ZnMg2CdS3Se (space group Cm, #8), +1.2% equibiaxial strain in (001) by GLLB-SC => average electron effective mass 0.23 m_e
ordered ZnS0.75Se0.25 (space group P3m1, #156), uniaxially strained by +1% along [0001] by Stillinger-Weber (force field) => V/N 20.7 Å^3/atom
TiHfSr2O6 (space group Amm2, #38), initial space group Amm2 by SevenNet-0 (machine-learned potential) => V/N 13.5 Å^3/atom
ordered CdS0.75Te0.25 (space group P3m1, #156) by WC (remark: doubtful: it includes the strain energy of another functional's geometry) => heat of formation -0.53 eV atom⁻¹